1. MoV4Zr in F-43m, #216: HSE06 density of states within about 0.2 eV of the Fermi energy 1.007 states/eV per atom